Calculated properties

HSE06 gives Au incorporated on the Si sublattice in zinc-blende Si0.5Ge0.5 in F-43m (ordered alloy, ground-state structure in each charge state) (remark: the spin is unsure; it may have changed its form; not checked against measurements) a transition level above the valence band top at -1% strain under uniaxial stress along [110] in the most favourable orientation (0/-1) of 0.450 eV.